When one impact of a neutral 25 eV Br atom on Br-Si(100)(2×1) with one Si-Br bond on each dimer atom (normal incidence, aimed 0.1 Å from the highest Si atom, on a line passing 0.77 Å from an Br 2.1 Å above the top and 0.10 Å from an Si at the top, slab at 0 K, depths below the host's highest atom, negative above it) is calculated with r²SCAN molecular dynamics (remark: one trajectory, not a mean), the kinetic energy of the projectile (at 47.8 fs) is 6.83 eV, the kinetic energy of the projectile (at 63.9 fs) is 5.87 eV, the kinetic energy of the projectile (at 160.2 fs) is 1.19 eV, the kinetic energy of the projectile (at 285.5 fs) is 0.68 eV, the kinetic energy of the projectile (at 369.5 fs) is 0.87 eV and the kinetic energy of the projectile (at 495.2 fs) is 0.37 eV. When one impact of a neutral 15 eV Ar atom on Si-CH₃-capped amorphous SiO₂ with 4.1 groups per nm² (incident along the normal, aimed at a point 0.1 Å from the highest Si atom, on a line that passes 1.28 Å from H 1.7 Å above the top and 1.40 Å from C 0.8 Å above the top, slab at 0 K, at the moment of the greatest force on the projectile) is calculated with r²SCAN molecular dynamics (remark: the total energy wasn't well conserved; one trajectory, not a mean; a learned potential made the glass), the kinetic energy of the projectile is 2.28 eV. We ran r²SCAN molecular dynamics on one impact of a neutral 25 eV Ar atom on hydroxylated monoclinic HfO2(001), with 7.6 bridging OH per nm², after adding 7.6 HF per nm² (incident along the normal, aimed at a point 0.1 Å from the highest Hf atom, on a line that passes 0.70 Å from F at the top and 1.99 Å from H at the top, slab at 0 K, depths below the host's highest atom, negative above it) (remark: the total energy wasn't well conserved; one trajectory, not a mean) and found that its kinetic energy of the projectile (at 78.7 fs) is 1.90 eV, its kinetic energy of the projectile (at 96.8 fs) is 2.54 eV, its kinetic energy of the projectile (at 113.6 fs) is 2.85 eV, its kinetic energy of the projectile (at 145.9 fs) is 3.07 eV and its kinetic energy of the projectile (at 162.1 fs) is 3.07 eV. When one impact of a neutral 25 eV Ar atom on ZrO₂(1̄11) (monoclinic, clean surface) (normal impact, in-plane distance from the aim point 0.79 Å for O (depth 1.2 Å) and 1.61 Å for Zr (depth 1.2 Å), sample at 0 K, depths referenced to the topmost host atom, negative outward) is calculated with r²SCAN molecular dynamics (remark: one trajectory, not a mean), the kinetic energy of the projectile (at 34.8 fs) is 4.24 eV, the kinetic energy of the projectile (at 51.6 fs) is 1.87 eV, the kinetic energy of the projectile (at 115.3 fs) is 1.93 eV, the kinetic energy of the projectile (at 152.6 fs) is 2.50 eV, the kinetic energy of the projectile (at 188.5 fs) is 2.50 eV and the kinetic energy of the projectile (at 225.1 fs) is 2.46 eV. When one impact of a neutral 25 eV H atom on reconstructed bare β-Si₃N₄(0001) (along the normal, targeting a point 0.1 Å from the highest Si, on a line 0.10 Å from Si 0.6 Å below the top and 1.66 Å from N at the top, slab at 0 K, depths under the host's highest atom (negative = above)) is calculated with r²SCAN molecular dynamics (remark: the pseudopotentials make the closest collision's repulsion too low; one trajectory, not a mean), the kinetic energy of the projectile (at 0.1 fs) is 25.05 eV, the kinetic energy of the projectile (at 1 fs) is 25.10 eV, the kinetic energy of the projectile (at 1.9 fs) is 25.18 eV, the kinetic energy of the projectile (at 2.9 fs) is 23.01 eV, the kinetic energy of the projectile (at 4 fs) is 0.62 eV and the kinetic energy of the projectile (at 4.6 fs) is 10.12 eV. When one impact of a neutral 25 eV Cl atom on monolayer of MoS2 (incident along the normal, on a line that passes 1.44 Å from S at the top and 1.89 Å from S at the top, slab at 0 K, at the moment of the greatest force on the projectile) is calculated with r²SCAN molecular dynamics (remark: the total energy wasn't well conserved; one trajectory, not a mean), the kinetic energy of the projectile is 14.11 eV. When one impact of a neutral 25 eV Ar atom on Ru(0001) without adsorbates (θ = 0° from the surface normal, impact parameter b = 0.77 Å (Ru, top layer) and 1.30 Å (Ru, depth 2.0 Å), T_slab = 0 K, depth = 0 at the topmost host atom, negative above) is calculated with r²SCAN molecular dynamics (remark: one trajectory, not a mean), the kinetic energy of the projectile (at 1.2 fs) is 25.02 eV, the kinetic energy of the projectile (at 7.1 fs) is 24.95 eV, the kinetic energy of the projectile (at 13 fs) is 24.75 eV, the kinetic energy of the projectile (at 19 fs) is 23.55 eV, the kinetic energy of the projectile (at 25.5 fs) is 14.38 eV and the kinetic energy of the projectile (at 28.6 fs) is 6.86 eV. We ran r²SCAN molecular dynamics on one impact of a neutral 50 eV Ar atom on Mo(110) covered by a half-monolayer O adlayer in threefold hollows, (2×1) periodicity (normal incidence, aimed at a point 0.1 Å from the middle of the widest gap between the top atoms, trajectory passing 1.57 Å from a Mo atom 0.1 Å below the top and 1.60 Å from a Mo atom 0.1 Å below the top, slab at 0 K, depth measured down from the host's highest atom, negative above it) (remark: one trajectory, not a mean) and found that its kinetic energy of the projectile (at 0.8 fs) is 50.03 eV, its kinetic energy of the projectile (at 5 fs) is 49.96 eV, its kinetic energy of the projectile (at 9.2 fs) is 49.56 eV, its kinetic energy of the projectile (at 13.4 fs) is 48.03 eV, its kinetic energy of the projectile (at 17.8 fs) is 43.10 eV and its kinetic energy of the projectile (at 22.5 fs) is 30.84 eV.